According to PBEsol on r²SCAN+rVV10 geometries, a free-standing (001) slab of polar orthorhombic (Pca21) ZrO2 with 6 cation layers (polar axis ∥ c, 2 (O → NH)/27 Å² on each face, +/− faces defined by as-cut P) (remark: not checked against measurements; the film left that phase as it relaxed, and what it became depends on the search; rough, as the bare film leaves this phase) has a surface functionalization energy per O replaced by NH (from the bare film, reactant NH3, byproduct H2O, negative if downhill) of 0.955 eV.
According to PBEsol on r²SCAN+rVV10 geometries, a free-standing (001) slab of polar orthorhombic (Pca21) HfO2 with 6 cation layers (polar axis [001], 3 H2O added to each side of the 26 Å² surface cell, positive and negative refer to the as-cut polarization) (remark: the same calculation in r2SCAN+rVV10 missed its lab check; the film left that phase as it relaxed, and what it became depends on the search; rough, as the bare film leaves this phase) has a binding energy per adsorbed H2O relative to the pristine film (negative for favorable binding) of -1.104 eV.